First-principles data

VCuCs2Cl6 [P-3m1, trigonal]
functional: r2SCAN+U+rVV10
ab-plane hole mass: 20 m_e
effective hole mass along the crystallographic c axis: 19 m_e

CaAu3Ge2 [C2/m]
functional: DFT (r2SCAN)
formation energy per atom: -0.4 eV atom⁻¹